HSE06 on r2SCAN geometries predicts that a Ga atom (neighbours O at 1.92, 1.93 and 2.04 Å; H at 1.54 Å; nearest metal Ga at 3.15 Å; 1.54 Å from the defect) at an O vacancy with one H 2.3 Å away (charge 0; as H on metal; the missing O was bonded to 2 Ga and 1 Zn; the metals nearest to the vacant site are Ga at 1.6 Å, Zn at 2.6 Å, Ga at 2.9 Å, Zn at 3.4 Å and Ga at 3.4 Å) in amorphous In-Ga-Zn-O (In:Ga:Zn = 2:3:1) (remark: not checked against measurements; a learned potential made the glass; this method's Ga and In couplings were 30 to 70% too small in two measured radicals; the isotropic part lacks core polarization; this form is never the stable one in HSE06) has a ⁶⁹Ga isotropic hyperfine coupling constant of 116 MHz, a ⁶⁹Ga hyperfine tensor eigenvalue closest to zero of 111 MHz, a gallium-69 principal hyperfine parameter A of intermediate magnitude of 111 MHz and a ⁶⁹Ga hyperfine tensor eigenvalue of greatest magnitude of 126 MHz.